At the PET-OMAD-S (machine-learned potential) level, RuB (ruthenium monoboride) [P-6m2, hexagonal] (uniaxial strain ε = -1.6% along [11-20]) shows an average volume per atom of 9.8 Å³ per atom. According to DFT-HSE06, Al3Ru7 [C2/m, monoclinic] has an average volume per atom of 13.4 Å³ per atom. At the DFT-r2SCAN level, Ta4IrCu3 [Pmmm] (+0.75% uniaxial strain along [010]) shows an average volume per atom of 15.1 Å³ per atom. At the DFT-PBEsol level, F6GaLu [R-3, rhombohedral] shows an average volume per atom of 15.1 Å³ per atom. According to DFT-r2SCAN, Ag2Al4CuNi [P3m1, trigonal] has an average volume per atom of 15.0 Å³ per atom. According to DFT-r2SCAN, Zn2SnPbAs2Sb2 [C2] has an average volume per atom of 29.1 Å³ per atom. At the DFT-PBEsol level, ordered SnSi2.5Ge0.5C3 [R3m, rhombohedral] (P = 5 GPa) shows an average volume per atom of 12.7 Å³ per atom. At the DFT-r2SCAN level, Al2Co4NiRu [R-3m, rhombohedral] shows an average volume per atom of 11.8 Å³ per atom.